elpasolite Rb2NaAlF6 in Fm-3m; mBJ (remark: doubtful); directional harmonic mean hole mass ⟨1/m$_{h}$*⟩⁻¹: 6.668 m_0
orthorhombic Al$_{2}$NP in No. 26; LDA; directional harmonic mean hole mass ⟨1/m$_{h}$*⟩⁻¹: 0.439 m_0
rhombohedral B$_{3}$N$_{2}$Sb in No. 155; rev-vdW-DF2; directional harmonic mean hole mass ⟨1/m$_{h}$*⟩⁻¹: 1.564 m_0; G$_{H}$: 29.07 GPa; VRH-averaged elastic modulus E: 73.70 GPa; elastic modulus C$_{11}$: 279.9 GPa; elastic modulus C$_{12}$: 58.51 GPa
trigonal BaCa$_{2}$SrNb$_{2}$O$_{9}$ in No. 164; AM05 (remark: doubtful); directional harmonic mean hole mass ⟨1/m$_{h}$*⟩⁻¹: 1.977 m_0
Ca2BiI in R-3m; r2SCAN; directional harmonic mean hole mass ⟨1/m$_{h}$*⟩⁻¹: 0.431 m_0; G$_{H}$: 14.82 GPa; VRH-averaged elastic modulus E: 37.33 GPa; elastic modulus C$_{11}$: 51.47 GPa; elastic modulus C$_{12}$: 17.57 GPa
monoclinic AuAsS$_{2}$ in No. 6; r²SCAN+D3(BJ) (remark: doubtful); directional harmonic mean hole mass ⟨1/m$_{h}$*⟩⁻¹: 0.950 m_0
rhombohedral Zn$_{2}$In$_{3}$GaO$_{8}$ in No. 166; PBEsol (remark: doubtful); directional harmonic mean hole mass ⟨1/m$_{h}$*⟩⁻¹: 1.423 m_0
Pd2SiGeS8 in P-1; LDA (remark: doubtful: the gap is so narrow that the bands may be inverted); directional harmonic mean hole mass ⟨1/m$_{h}$*⟩⁻¹: 0.537 m_0
monoclinic ScSbO$_{4}$ in No. 14; r2SCAN; directional harmonic mean hole mass ⟨1/m$_{h}$*⟩⁻¹: 1.833 m_0
triclinic Co$_{2}$AsPO$_{8}$ in No. 2; vdW-DF3-opt1 (remark: doubtful); directional harmonic mean hole mass ⟨1/m$_{h}$*⟩⁻¹: 4.228 m_0
rhombohedral Ba$_{2}$CaB$_{2}$O$_{6}$ in No. 166; PBEsol; directional harmonic mean hole mass ⟨1/m$_{h}$*⟩⁻¹: 1.500 m_0; G$_{H}$: 22.47 GPa; VRH-averaged elastic modulus E: 62.11 GPa; elastic modulus C$_{11}$: 176.8 GPa; elastic modulus C$_{12}$: 111.8 GPa
Ca3Al2GaSi2TaO14 in C2; r2SCAN (remark: doubtful); directional harmonic mean hole mass ⟨1/m$_{h}$*⟩⁻¹: 3.312 m_0